r2SCAN+rVV10//rev-vdW-DF2 predicts that adsorbed CH3 on W(110) (remark: the same calculation in rev-vdW-DF2 missed its lab check on binding energies) has a Gibbs adsorption energy within the harmonic approximation at 200 °C and 10 Pa of -1.52 eV, a Gibbs adsorption energy within the harmonic approximation at 300 °C and 10 Pa of -1.27 eV and a Gibbs adsorption energy within the harmonic approximation at 400 °C and 10 Pa of -1.03 eV. HSE06 hybrid DFT predicts that Al at an interstitial site (Al_i) in zinc blende InP (charge +3) has an onsite force constant Φ_ii of the aluminum atom along any direction of 7.9 eV/Å².